| Formula | Case | Functional | Remark | Result |
|---|---|---|---|---|
| CH3Cl* → CH3* + Cl* on the Si-terminated Mo5Si3(110) surface | - | RPBE//rev-vdW-DF2 | the reactant is unbound in this method, so this means little | activation barrier from the adsorbed reactant 0.33 eV |
| cleavage of MoF6* into MoF5* + F* on a tetragonal MoSi2(112) slab terminated by Si and pre-covered by 6.5 CH3 per nm² | 1.24 nm² cell | rev-vdW-DF2 | this method missed its lab check on clean surfaces' barriers; the surface itself rearranges; the layer rearranges into a higher form than its reference, and a lower one may exist; the layer has a lower arrangement that the search missed; the saddle has no imaginary mode on a rigid slab; may include a further rebuilding of the surface; the saddle is mainly another motion than the bond's breaking | activation barrier from the adsorbed reactant 0.61 eV |
| the reaction CH3OH* → CH2OH* + H* on Ru(0001) precovered with 5.9 CH3 per nm² | 1.02 nm² cell | optB88-vdW//rev-vdW-DF2 | the same calculation in rev-vdW-DF2 missed its lab check on clean surfaces' barriers | activation barrier from the adsorbed reactant 0.80 eV; reverse activation barrier from the separately adsorbed products 1.03 eV; energy of the transition state less that on the clean surface, both relative to the gas 0.18 eV |
| reaction Rh(CH2CHCH2)(CO)2* → Rh(CH2CHCH2)(CO)* + CO* on Si-terminated MnP-type RhSi(011) (axes b < a < c) precovered with 3.8 CH2CHCH2 per nm² | 1.58 nm² cell | r2SCAN+rVV10//rev-vdW-DF2 | the same calculation in rev-vdW-DF2 missed its lab check on clean surfaces' barriers; the layer has a lower arrangement that the search missed; the layer rearranges into a higher form than its reference, and a lower one may exist | activation barrier from the adsorbed reactant 0.44 eV |
| reaction Ni(CO)4* → Ni(CO)3* + CO* on Ni-terminated δ-Ni2Si(100) (axes b < a < c) precovered with 13.4 Si per nm² | 1.05 nm² cell | RPBE//rev-vdW-DF2 | the surface itself rearranges; the reactant is unbound in this method, so this means little | activation barrier from the adsorbed reactant 0.59 eV |
| elementary step *HCOOH → *HCOO + *H on Ir(111) in the presence of 1.9 adsorbed MeCp per nm² | 1.61 nm² cell | optB88-vdW//rev-vdW-DF2 | the same calculation in rev-vdW-DF2 missed its lab check on clean surfaces' barriers | activation barrier from the adsorbed reactant 0.16 eV; reverse activation barrier from the separately adsorbed products 0.80 eV |
| surface reaction CH2CCH2* → CH2CCH* + H* over η2-CuAl(001) (Al/Cu termination, b < c < a setting) | - | rev-vdW-DF2 | this method missed its lab check | activation barrier from the adsorbed reactant 1.68 eV; energy of the transition state relative to the gas-phase reactant -0.70 eV |
| reaction AlH3(N(CH3)3)* → AlH2(N(CH3)3)* + H* on Al-terminated Al3Ti(110) precovered with 3.6 CH3CH(CH3)O per nm² | 1.4 nm² cell | RPBE//rev-vdW-DF2 | the layer rearranges into a higher form than its reference, and a lower one may exist; the reactant is unbound in this method, so this means little; the top lies below the separated reactants or products | activation barrier from the adsorbed reactant -0.21 eV |
| reaction Zr(CH3NCH2)(N(CH3)2)2(Cp)* → Zr(N(CH3)2)2(Cp)* + CH3NCH2* on Al-terminated D023-ZrAl3(110) | - | r2SCAN+rVV10//rev-vdW-DF2 | the same calculation in rev-vdW-DF2 missed its lab check | activation barrier from the adsorbed reactant 0.66 eV |
| dissociation of adsorbed CH2NCHCH into adsorbed CHCHN and CH2 on the Al-terminated Ni2Al3(10-11) surface | - | r2SCAN+rVV10//rev-vdW-DF2 | the same calculation in rev-vdW-DF2 missed its lab check | activation barrier from the adsorbed reactant 1.12 eV |
| reaction Ru(acac)2(CO)2* → Ru(CH3C(O)CHC(CH2)O)(acac)(CO)2* + H* on Al/Ru-terminated RuAl(110) | acac: acetylacetonate | optB88-vdW//rev-vdW-DF2 | the same calculation in rev-vdW-DF2 missed its lab check | activation barrier from the adsorbed reactant 0.09 eV; energy of the transition state relative to the gas-phase reactant -2.91 eV |
| the reaction SiHBr3* → SiBr3* + H* on Si-terminated ZrSi2(021) (axes c < a < b) | - | r2SCAN+rVV10//rev-vdW-DF2 | the same calculation in rev-vdW-DF2 missed its lab check | activation barrier from the adsorbed reactant 0.14 eV; energy of the transition state relative to the gas-phase reactant -0.35 eV |
| SiH2Cl2* ⟶ SiHCl2* + H* on a 6.3 nm⁻² Cl-precovered, Si-terminated PtSi(011) surface (b < a < c) | 1.58 nm² cell | r2SCAN+rVV10//rev-vdW-DF2 | the same calculation in rev-vdW-DF2 missed its lab check on clean surfaces' barriers; the surface itself rearranges | activation barrier from the adsorbed reactant 0.97 eV; reverse activation barrier from the separately adsorbed products 0.95 eV; energy of the transition state relative to the gas-phase reactant 0.66 eV |
| the reaction Rh(EtCp)(cod)* → Rh(EtCp)* + cod* on Rh(111) precovered with 5.7 NH per nm² | 1.57 nm² cell, cod: 1,5-cyclooctadiene | optB88-vdW//rev-vdW-DF2 | the same calculation in rev-vdW-DF2 missed its lab check on clean surfaces' barriers; the barrier may be too high, as the path starts above the reactants' lowest state; DFT didn't follow the whole path | activation barrier from the adsorbed reactant 2.53 eV; energy of the transition state relative to the gas-phase reactant 1.28 eV |
| surface reaction CH3OH_ads → CH2OH_ads + H_ads on HfN(100), Hf/N termination | - | rev-vdW-DF2 | this method missed its lab check | activation barrier from the adsorbed reactant 1.43 eV; energy of the transition state relative to the gas-phase reactant 0.53 eV |
| reaction Ir(Me-amd)(CO)* → Ir(Me-amd)* + CO* on Si-terminated IrSi(011) (axes b < a < c) precovered with 15.3 Si per nm² | 1.57 nm² cell, Me-amd: N,N'-dimethylacetamidinate | RPBE//rev-vdW-DF2 | the surface itself rearranges; the layer is metastable | activation barrier from the adsorbed reactant 1.29 eV; energy of the transition state less that on the clean surface, both relative to the gas -0.72 eV |
| CHCN* → CHC* + N* on Al/Cu-terminated θ-CuAl2(101) | - | rev-vdW-DF2 | this method missed its lab check; the surface itself rearranges | activation barrier from the adsorbed reactant 1.18 eV |
| H2O(a) → OH(a) + H(a) on the Mo(110) surface with a preadsorbed chlorine density of 8.9 atoms/nm² | 1.12 nm² cell | optB88-vdW//rev-vdW-DF2 | the same calculation in rev-vdW-DF2 missed its lab check on clean surfaces' barriers; the barrier may be too high, as the path starts above the reactants' lowest state; the layer rearranges into a higher form than its reference, and a lower one may exist | activation barrier from the adsorbed reactant 1.10 eV; energy of the transition state relative to the gas-phase reactant 0.92 eV |
| surface reaction HCO(ads) → CH(ads) + O(ads) on ScSi(010) with mixed Sc/Si termination (c < a < b) | - | r2SCAN+rVV10//rev-vdW-DF2 | the same calculation in rev-vdW-DF2 missed its lab check | activation barrier from the adsorbed reactant 0.82 eV |
| splitting of adsorbed Al(C2H5)2Cp into adsorbed Al(C2H5)2 and adsorbed cyclopentadienyl on Al/Ir-terminated IrAl(110) | - | rev-vdW-DF2 | this method missed its lab check; an adsorbate's ring lies on the surface, and has nearly left its metal | activation barrier from the adsorbed reactant 0.80 eV |
| Ti(CH3)Cl3* fragmentation step giving TiCl3* + CH3* on a Ti5Si3(0001) slab with an Si/Ti mixed termination | - | RPBE//rev-vdW-DF2 | the program warned about an electronic state; a stray imaginary mode, so a lower structure may lie near; it probably has a faster way to split | activation barrier from the adsorbed reactant 0.58 eV |
| SiH3Cl* → SiH2Cl* + H* on TaSi2(10-12), Si-terminated, 7.9 CH3 nm⁻² precoverage | 1.53 nm² cell | r2SCAN+rVV10//rev-vdW-DF2 | the same calculation in rev-vdW-DF2 missed its lab check on clean surfaces' barriers; the surface itself rearranges; an adsorbed state may be short-lived; it may split as it lands; the layer has a lower arrangement that the search missed | activation barrier from the adsorbed reactant 0.11 eV |
| reaction NiCp(NO)* → Ni(NO)* + (Cp)* on Si-terminated NiSi2(111) precovered with 7.8 H per nm² | 1.15 nm² cell | r2SCAN+rVV10//rev-vdW-DF2 | the same calculation in rev-vdW-DF2 missed its lab check on clean surfaces' barriers; the layer rearranges into a higher form than its reference, and a lower one may exist; the path may rise further; only an estimate, as no saddle converged | activation barrier from the adsorbed reactant 1.47 eV; energy of the transition state relative to the gas-phase reactant 0.78 eV |
| the reaction AlH(Cp)* → Al(Cp)* + H* on Al-terminated NiAl(100) | - | RPBE//rev-vdW-DF2 | an adsorbate's ring lies on the surface, and has nearly left its metal | activation barrier from the adsorbed reactant 0.62 eV |